Hg1 S2 Te2 Zn3 (space group Cm, No. 8) was studied in LDA (remark: doubtful: it includes the strain energy of another functional's geometry), where its formation enthalpy equals -0.4 eV/atom.

AgCuAl (space group C2/m) was studied in PET-OMat-S (machine-learned potential), where its formation enthalpy equals -0.1 eV/atom.